According to HSE06 (relaxed in HSE06), one added water molecule (whole or as two hydroxyls) in amorphous In-Zn oxide (In:Zn = 5:1) (Fermi level at the conduction band minimum, against water vapour) (remark: a learned potential made the glass; not checked against measurements, and a related check on crystals missed; without dispersion) has a standard deviation over sites beside voids of the formation energy (charge 0, as two hydroxyls) of 0.28 eV and a standard deviation over sites beside voids of the formation energy (charge 0, as a whole molecule) of 0.43 eV.

According to ωB97M-V//PBE0-D3(BJ), the gas-phase reaction B(OtBu)3 → B(OtBu)2 + OtBu (remark: not checked against measurements) has a bond dissociation enthalpy (BDE) at 298 K of 562.9 kJ mol⁻¹, a ΔG_rxn at 298 K and 1 bar of 498 kJ mol⁻¹, a ΔG_rxn at 500 K and 1 bar of 451 kJ mol⁻¹ and a ΔG_rxn at 700 K and 1 bar of 405 kJ mol⁻¹.

According to DFT (PBEsol), the Cu_6 cluster on NH2/H-terminated Si(100)-(2×1) (one NH2 and one H per dimer, all NH2 on the same side of the dimer row) (lowest-energy isomer identified, without surface reaction) (remark: the same calculation in r2SCAN+rVV10 missed its lab check; an atom lies within the surface; a larger cell may hold a lower, longer shape; rests on an intact structure that is metastable against reacting with the surface) has an E_form per atom (vs. bulk metal) of 0.95 eV, a binding energy per atom relative to free atoms (positive = bound) of 3.13 eV, an E_frag (4 + 2 atoms, fragments adsorbed) of 0.83 eV and an E_frag (3 + 3 atoms, fragments adsorbed) of 0.38 eV.

At the harmonic transition-state theory on rev-vdW-DF2 level, the reaction AlH(acac)* → Al(acac)* + H* on Rh(111) (acac: acetylacetonate) (remark: this method missed its lab check on barriers) shows a log10(k_1/s⁻¹), forward step, T = 200 °C of 12.9, a log10(k_1/s⁻¹), forward step, T = 300 °C of 13.0, a log10(k_1/s⁻¹), forward step, T = 400 °C of 13.1 and a lg(k_rev/s⁻¹) at 300 °C, site-normalised, unit coverages of 13.0.

At the RPBE//rev-vdW-DF2 level, the elementary step Si2H6* → 2SiH3* on NiSi(111) (Ni/Si-terminated) shows a transition-state energy referenced to the vapor-phase reactant of 1.00 eV.

According to r²SCAN-D4//PBE0-D3(BJ), the gas-phase reaction La(OEt)3 → La(OH)(OEt)2 + C2H4 (remark: not checked against measurements) has a Δ‡H at 298 K (one step) of 264.7 kJ mol⁻¹.

At the HSE06+rVV10 on r²SCAN+rVV10 geometries level, single W atom on free-standing ML 1H-MoS2 with an in-plane S divacancy, both vacancies in the top face at adjacent sites (where the adatom comes to rest from above, 2D periodic sheet model with 79 atoms) shows a top filled electronic level, measured from the vacuum level on the side where the atom sits of -5.67 eV and a LUMO energy relative to the vacuum level on the atom's side of -4.47 eV.

At the r²SCAN+rVV10 level, a complex of one gallium vacancy and one oxygen atom substituting for nitrogen at the (10-10)-oriented 180° domain wall of wurtzite GaN (zigzag-type IDB*, q = -2, defect coordinates (0.333, 0.667, 0) and (-0.333, 0.333, 0) referred to the non-polar parent structure, defect coverage of one per 99 Å² of wall, planar wall displacement) (remark: not checked against measurements) shows a clean-wall barrier for an equal wall area of 3.439 eV.

According to LAK ΔSCF on r²SCAN geometries, a Ru atom (bonded to 1 Si at 2.34 Å and 9 Ru at 2.54 to 2.74 Å; in the electrode's outer plane) in a stack of amorphous SiO2 film with Ru(0001) top and bottom electrodes and 1.1 × 10¹⁴ cm⁻² of extra oxygen (remark: atoms' shifts narrowly missed their lab check; one small model of the interface) has a Ru 3d chemical shift with respect to RuO4 vapour (solid's binding energy from the Fermi level, vapour's from the vacuum level) of -15.58 eV and a Ru 3d CLS vs. mean BE inside the electrode of -0.36 eV.

At the DFT (PBEsol) level, vacancy-compensated Ca-doped HfO2 (monoclinic, P21/c) with 3.12% Ca on cation sites and 1.56% vacancies on O sites (epitaxially strained to the (111) plane of the polar phase at -2% biaxial strain, in its own lowest-energy orientation, single Hf31CaO63 SQS) (remark: not checked against measurements; the monoclinic phase is strongly distorted) shows a min(a_pc, b_pc, c_pc) of 5.026 Å, a middle pseudocubic lattice parameter of 5.141 Å and a long-axis lattice parameter of the pseudocubic cell of 5.345 Å.

According to r²SCAN-D4/SMD//B3LYP-D4 with 12 explicit outer waters, [Ru(H2O)6]³⁺(aq) + HS⁻(aq) ⇌ [Ru(HS)(H2O)5]²⁺(aq) + H2O (ligand, in any protonation state: sulfide) (remark: the same calculation in ωB97M-V/SMD missed its lab check; the method's mean absolute error on like measurements is 1.9 log units) has a log K for binding at 25 °C of 12.1.

According to DFT (PBEsol), wurtzite GaN containing 8.33 at.% scandium relative to total cations ((0001) film, -2% epitaxial strain, one Ga44Sc4N48 SQS supercell) (remark: not checked against measurements) has a static dielectric constant perpendicular to c at fixed strain of 9.95 and a c-axis static dielectric constant, strain-clamped of 11.32.

According to LAK on r²SCAN geometries, a Ga atom (with a share of the trapped electrons; neighbours O at 1.92, 1.92 and 1.97 Å; nearest metal Zn at 2.57 Å; 1.65 Å from the defect) at an O vacancy (charge 0; the missing O was bonded to 1 Ga and 3 Zn; nearest metals Zn at 1.5 Å, Ga at 1.7 Å, Zn at 2.0 Å, Zn at 3.1 Å and Zn at 3.2 Å) in amorphous Ga-Zn oxide (Ga:Zn = 1:2) (remark: such values missed their lab check; a learned potential made the glass) has a gallium-71 quadrupolar coupling C_Q of -23.1 MHz and an electric field gradient asymmetry parameter of 0.28.

At the r²SCAN-D4//ωB97X-D3(BJ) level, the gas-phase dissociation AlH2F → AlHF + H (remark: not checked against measurements) shows a BDE at 0 K of 3.40 eV.

According to LAK ΔSCF on r²SCAN geometries, an In atom (with a share of the trapped electrons; neighbours O at 2.06, 2.42 and 2.43 Å; nearest metal Zn at 3.14 Å; 2.84 Å from the defect) at interstitial H (charge -1; as a hydroxyl; nearest metals In at 2.6 Å, In at 2.7 Å, Ga at 2.8 Å, In at 2.8 Å and In at 3.0 Å) in InGaZnO4 quenched into the amorphous state at 270 K ps⁻¹ (remark: not checked against measurements; a learned potential made the glass; metals trap two of the electrons, and in HSE06 such forms are almost never as stable as charge +1; includes a lasting rearrangement of the glass; without the cell's charged background, about 0.2 eV higher per unit of positive charge) has an In 3d core-level binding energy shift relative to the In average in the defect-free film of -0.42 eV.

At the LAK on r²SCAN geometries level, an O atom (bonded to 1 In, 1 Ga and 2 Zn; 3.69 Å from the defect) at interstitial H (charge +1; as a hydroxyl; nearest metals Zn at 2.5 Å, Zn at 2.6 Å, In at 2.8 Å, Zn at 2.9 Å and Zn at 3.0 Å) in amorphous InGaZnO_x (In/Ga/Zn molar ratio 2/1/2) (remark: such values missed their lab check; a learned potential made the glass) shows a ¹⁷O quadrupole coupling C_Q (eQV_zz/h) of 3.25 MHz.

At the binary-encounter-Bethe (BEB) theory on Hartree-Fock orbitals with an ωB97M-V threshold level, gaseous Rh(O)H2 (name: dihydridooxorhodium) (remark: not checked against measurements; Hartree-Fock's electronic state may differ from DFT's) shows a 70 eV total electron ionisation (EI) cross-section of 6.89 Å², a 100 eV total electron ionisation (EI) cross-section of 6.97 Å², a 200 eV total electron ionisation (EI) cross-section of 5.92 Å², a 500 eV total electron ionisation (EI) cross-section of 3.69 Å² and a 1000 eV total electron ionisation (EI) cross-section of 2.29 Å².

According to BEEF-vdW on rev-vdW-DF2 geometries, an ordered monolayer of the amine C6H7N (R-NH2 → RNH2*, R = phenyl) on adsorbate-free TiN(100) (grafting density 4.48 molecules/nm², 2 per simulation cell) (remark: not checked against measurements) has an energy change per molecule on reaction of the gas with the uncoated surface (negative if energy is released) of -0.62 eV and a work function of the surface without the monolayer of 3.14 eV.

According to rev-vdW-DF2//r²SCAN+rVV10, the removal of one surface atom as TiCl4(g) on initially adsorbate-free anatase TiO2(101) with 7.8 × 10¹⁴ O atoms/cm² replaced, 2 Cl for each O (lateral cell area of 1.16 nm²) (remark: not checked against measurements; a rebuilt layer, which a real surface needn't reach; an upper bound) has a lowest-energy removal cost among the sites examined, any ligands taken off the surface of 2.36 eV.

According to ωB97M(2)//PBE0-D3(BJ), the gas-phase reaction GeMeCl3 → GeCl3 + Me has a bond dissociation enthalpy (BDE) at 298 K of 339.4 kJ mol⁻¹.

At the HISS level, H interstitial in an amorphous In-Zn mixed oxide (In:Zn = 1:3 by moles of metal) (153-atom supercell, sample 2) (remark: a learned potential made the glass; the activation energy is too high, to judge by measurements) shows a migration energy for long-range transport measured from the global-minimum site, charge state +1 of 1.53 eV.

At the r²SCAN+rVV10 level, a slab model of the orthorhombic Pca21 HfO2 (011) surface (free-standing, 3 cation layers) (bulk P ∥ c, clean slab, +/− faces set by P as cut) (remark: not checked against measurements; the film left that phase as it relaxed, and what it became depends on the search) shows a mean cation Bader charge Q_B in cation layer 1 from the positively polarised surface of 2.57 e, a mean cation Bader charge Q_B in cation layer 2 from the positively polarised surface of 2.62 e and a mean cation Bader charge Q_B in cation layer 3 from the positively polarised surface of 2.57 e.

According to DFT (PBEsol), Ca1 F2 (Fm-3m) (CaF2-type, under uniaxial tensile stress along [111]) (remark: the same calculation in r2SCAN missed its lab check; in r2SCAN an instability sets in before the peak) has a theoretical tensile strength, taken at the first true-stress peak of 5.86 GPa.

According to ωB97M-V//PBE0-D3(BJ), the gas-phase reaction GeMe3(OCH2CF3) → GeMe3 + OCH2CF3 (remark: not checked against measurements) has a bond dissociation enthalpy (BDE) at 298 K of 404.2 kJ mol⁻¹, a ΔG_rxn at 298 K and 1 bar of 348 kJ mol⁻¹, a ΔG_rxn at 500 K and 1 bar of 308 kJ mol⁻¹ and a ΔG_rxn at 700 K and 1 bar of 267 kJ mol⁻¹.

According to RPBE, O on N's site in theta-TaN (P-6m2) (remark: a doubtful electronic state; not checked against measurements) has a P_min, lowest principal value of the elastic dipole tensor P_ij (P > 0 for expansion) of 0.0 eV, an intermediate eigenvalue of the elastic dipole tensor (positive for lattice expansion) of 0.0 eV and a maximum eigenvalue of the elastic dipole tensor P_ij (positive = expansive) of 3.7 eV.

At the r²SCAN+rVV10//rev-vdW-DF2 level, the reaction Ru(dmbd)(CO)3(g) + 10 N2O(g) → Ru(s) + 4 CO2(g) + 5 CO(g) + 5 H2(g) + 10 N2(g) (dmbd: 2,3-dimethylbutadiene) (remark: this method missed its lab check, putting depositions too far uphill) shows a ΔE_rxn (electronic) of -16.97 eV, a thermodynamic driving force as ΔG of reaction at 200 °C, each gas at 1 bar of -27.31 eV, a thermodynamic driving force as ΔG of reaction at 300 °C, each gas at 1 bar of -29.12 eV and a thermodynamic driving force as ΔG of reaction at 400 °C, each gas at 1 bar of -30.96 eV.

According to r²SCAN+rVV10, the etch step (*O)3HfF + HF(g) → (*O)2HfF2···*OH (HF adding across the Hf-O back bond; Hf in place of the reacting Si atom) on α-cristobalite SiO2(101) surface with 4.9 single silanols/nm² (periodic slab with a lateral area of 1.63 nm²) has a Hf-F distance at the transition state (a bond that the reaction forms) of 2.23 Å, a O-H distance at the transition state (a bond that the reaction forms) of 1.38 Å and a fluorine–hydrogen separation in the transition state for the bond that breaks of 1.04 Å.

According to r²SCAN + T-matrix and Boltzmann transport, a substitutional lanthanum impurity at the boron site in zinc-blende BP (neutral charge state, relaxed off-site La configuration) (remark: this method missed its lab check; rough, as an atom is too loosely held to be harmonic) has a concentration of defects at which the phonon thermal conductivity at room temperature falls by 10% of 1.3e+18 cm^-3 and a concentration of defects at which the phonon thermal conductivity at room temperature falls by 50% of 1.8e+19 cm^-3.

At the ωB97M-V/C-PCM//B3LYP-D4 level, the oxidation of the Si–Si bond in the silicon cluster model Si(OH)3-SiH2OH by HO2⁻ in aqueous solution (1 M etchant, 3 extra explicit solvent waters, competing path to the lowest found, oxidation in multiple steps) (remark: this method missed its lab check) shows a Δ‡G at 25 °C (greatest increase from the reactants or any preceding local minimum) of 28.1 kJ mol⁻¹.

According to PBE0-D3(BJ)//ωB97X-D3(BJ), gaseous Ru(C6H6)(cod) (name: (benzene)(1,5-cyclooctadiene)ruthenium) (remark: not checked against measurements; the ion is at best metastable) has an adiabatic EA of -0.35 eV and an E(neutral) − E(anion) at the anion's equilibrium geometry of 0.32 eV.

At the r²SCAN+rVV10 level, zinc- and hafnium-codoped wurtzite GaN, with 16.7% and 16.7% of cation sites occupied, respectively ((0001) film, -2% epitaxial strain, one Ga32Zn8Hf8N48 SQS supercell) shows an effective coordination number of N of 3.9 and an average bond distance of N to its bonded neighbors of 1.963 Å.

According to transition-state theory on r²SCAN+rVV10, the reaction [C7H7N]H* + Hf(NMe2)4 → [C7H7N]Hf(NMe2)3* + HNMe2 (Hf(NMe2)4 = tetrakis(dimethylamido)hafnium) at a full inhibitor layer of p-toluidine (bound by toluidine → C7H8N* + ½ H2; 2.0 per nm²) on bare W(110) (1.48 nm² cell, gas at 10 Pa) (remark: not checked against measurements; with estimated vibrations) has an Arrhenius activation energy at 250 °C, relative to the adsorbed state of 0.47 eV, a base-10 logarithm of the Arrhenius A factor for reaction from the adsorbed precursor state in s⁻¹ at 250 °C of 8.5, a log10 of the forward rate constant from the adsorbed state (s⁻¹) at 250 °C of 4.0, a log10 of the reverse rate constant in s⁻¹ at 250 °C of 7.3 and a decadic logarithm of the reaction probability per incident molecule at 250 °C of -6.8.